Simulation summary

L12 TiPd₃, niobium incorporated on the titanium sublattice, 1/8 substitution / MACE-MPA-0 (machine-learned potential) / substitution energy E_sub: 1.27 eV
Rb₂HgGeSe₄ (space group I4̄), strontium incorporated on the rubidium sublattice (8-fold site), 1/8 substitution / PBEsol+D3 (remark: doubtful: it includes the strain energy of another functional's geometry) / substitution energy E_sub: -0.39 eV